* Ir3Sc3Ge2Si in P31m, No. 157, neutral germanium vacancy (V_Ge), 27-atom cell, chemical potentials of the pure elements: rMS-RPBEl (remark: doubtful: it includes the strain energy of another functional's geometry) defect formation energy 3.28 eV
* ordered Zr3In0.75Ga0.25 in P4/mmm, No. 123, neutral indium vacancy (V_In) (site 2 of 2), 32-atom cell, chemical potentials of the pure elements: mBEEF (remark: doubtful: it includes the strain energy of another functional's geometry) defect formation energy 3.94 eV
* Pt3TaCa2Si4 in P-4m2, No. 115, neutral tantalum vacancy (V_Ta), 40-atom cell, chemical potentials of the pure elements: TM (remark: doubtful: it includes the strain energy of another functional's geometry) defect formation energy 1.86 eV
* AlPt9Ta2 in P4/mmm, No. 123, neutral tantalum vacancy (V_Ta), 24-atom cell, chemical potentials of the pure elements: PBEsol defect formation energy 1.91 eV